{"compound": "Sr2Rh3Pt", "space_group": "R-3m", "system": "neutral Rh vacancy, 24-atom cell", "method": "r2SCAN meta-GGA", "average displacement of first-nearest-neighbor atoms away from the defect site [Å]": 0.077, "maximum atomic displacement in the host lattice [Å]": 0.122}
{"compound": "TaW8Mo3", "space_group": "No. 12", "system": "neutral W-on-Mo antisite (next to 1 Mo and 7 W), 36-atom cell", "method": "GAM", "density of states N(E) averaged over approximately E_F ± 0.4 eV [states/eV per atom]": 0.419}
{"compound": "BZrN2Cl", "space_group": "No. 119", "system": "S dopant on a N site, 1 in 10", "method": "r2SCAN meta-GGA", "lattice constant c [Å]": 8.968, "mean shortest interatomic distance from the doping site [Å]": 1.703, "lattice volume change on a per-atom basis [%]": 5.994}
{"compound": "CsK2Sb(110) surface", "space_group": "No. 225", "system": "9.1 Å film", "method": "r2SCAN meta-GGA", "E_surf [J/m^2]": 0.3}
{"compound": "YSeF(10-10) surface", "space_group": "No. 194", "system": "10.5 Å film", "method": "HISS+SOC", "ionization energy [eV]": 7.2}
{"compound": "WO3", "space_group": "No. 221", "system": "Ir dopant on a W site, 1 in 8", "method": "r2SCAN meta-GGA", "remark": "doubtful", "doped-site bond distance d_avg, averaged over the 6 nearest neighbours [Å]": 1.892}
{"compound": "Li2Cu2TiS4(001) surface", "space_group": "No. 121", "system": "22.5 Å film", "method": "HISS", "ionization energy [eV]": 4.8}
{"compound": "CaMgF4", "system": "(001) slab, about 8 Å thick (on the ordered crystal's own axes), with H for the outermost F", "method": "HSE06 hybrid DFT", "electron affinity χ [eV]": 0.7}
{"compound": "LiBa5Nb4O15", "space_group": "No. 166", "method": "DFT (PBEsol)", "density of states N(E) averaged over approximately E_F ± 0.4 eV [states/eV per atom]": 0.144}
{"compound": "Ag2GeSbS4(110) surface", "space_group": "No. 31", "system": "10.3 Å film", "method": "HSE06 hybrid DFT", "calculated E_g [eV]": 2.1}
{"compound": "SnS(001) surface", "space_group": "No. 129", "system": "23.0 Å film", "method": "HISS+SOC", "remark": "doubtful: it includes the strain energy of another functional's geometry", "E_surf [J/m^2]": -0.2}
{"compound": "CrMn2Si", "space_group": "No. 123", "method": "OFR2", "density of states N(E) averaged over approximately E_F ± 0.4 eV [states/eV per atom]": 0.711}
{"compound": "NpO2F2", "space_group": "No. 166", "system": "two-dimensional crystal, 1 layer", "method": "rev-vdW-DF2+SOC", "remark": "doubtful", "calculated E_g [eV]": 0.0}
{"compound": "AuCu4MgZn3", "space_group": "No. 42", "method": "SevenNet-l3i5 (machine-learned potential)", "isotropic shear modulus μ (Hill approximation) [GPa]": 20.29, "modulus of elasticity (Hill average) [GPa]": 57.16, "max. Γ phonon freq. (computed cell) [cm⁻¹]": 281.7, "excess enthalpy over a mechanical mixture of I4/mmm AuCu4Zn4 and I4/mmm AuCu4Mg4 [meV/atom]": -19.99, "isotropic Poisson ratio (VRH)": 0.409, "speed of sound (longitudinal, polycrystalline) [km s⁻¹]": 3.859}
{"compound": "BaNiGa2(001) surface", "space_group": "No. 63", "system": "14.1 Å film", "method": "r2SCAN meta-GGA", "average nearest-neighbor distance ⟨d_NN⟩ [Å]": 2.624, "geometric slab thickness excluding atomic radii [Å]": 12.58, "smallest interatomic separation [Å]": 2.359}
{"compound": "Sb4Te2Se", "space_group": "No. 12", "method": "SCAN+rVV10", "calculated electronic gap between occupied and empty levels [eV]": 0.000}